First-principles data

MgZnO2 (I-42d), under +0.75% of biaxial strain in the (001) plane by GW (G0W0 from r²SCAN) -> theoretical widest gap in the density of states around E$_F$ 4.073 eV, theoretical E$_{gap}$ (HOMO-LUMO) 4.073 eV; vs expt.: Mg0.5Zn0.5O (alloy): band gap = 4.5 eV (film, metastable solid solution)
AlB$_2$As$_2$Sb (P3m1) by HSE -> theoretical band gap 1.01 eV
SrCuO$_2$ (strontium copper oxide) (Cmcm), magnesium substituting for copper, 1 in 8 by SG4 -> density of states N(E) averaged over approximately E$_F$ ± 0.4 eV 0.214 states/eV per atom
Ti-Rh-Ag compound Ti$_4$RhAg (P4/mmm), (110) slab, 8.5 Å film by GGA-PBEsol -> theoretical band gap 0.00 eV
Pt-Pd-Bi compound PtPd$_{14}$Bi (Amm2), neutral platinum-on-palladium antisite (site 2 of 7), 32-atom cell by HSE -> density of states N(E) averaged over approximately E$_F$ ± 0.4 eV 1.076 states/eV per atom
Ta5NbRh2 (P-4m2) by TM -> density of states N(E) averaged over approximately E$_F$ ± 0.4 eV 0.696 states/eV per atom
KNaBeGeCl$_6$ (R3) by r²SCAN -> Debye temperature from elastic constants 166.3 K
PdAuSb$_2$ (palladium gold antimonide) (P$\bar{3}$m1), (10$\bar{1}$0) slab, 3.7 Å film by LDA+SOC -> surface energy σ 0.59 J/m2
Mn-Ag-Al compound MnAgAl$_2$ (P4/mmm) by r²SCAN -> lattice constant a 2.826 Å, length of lattice vector c 7.490 Å
Ba$_6$Ga$_2$O (barium gallium oxide) (P2$_1$/c), lanthanum substituting for barium (site 1 of 3), 1 in 24 by HSE (remark: doubtful: it includes the strain energy of another functional's geometry) -> substitution energy E$_{sub}$ -0.26 eV
Ru-Co-Ni compound RuCo$_2$Ni (P$\bar{6}$m2) by SevenNet-l3i5 (machine-learned potential) -> second-order elastic constant C$_{44}$ 68.96 GPa, Poisson's ratio (Voigt–Reuss–Hill average) 0.329, longitudinal sound velocity v$_l$ (polycrystalline) 5.519 km/s, transverse acoustic velocity v$_T$ in polycrystalline form 2.784 km/s, Debye temperature from elastic constants 407.1 K
TiGeN2O (Cc), (010) surface, 6.0 Å film by HISS -> valence band maximum below the vacuum level 6.63 eV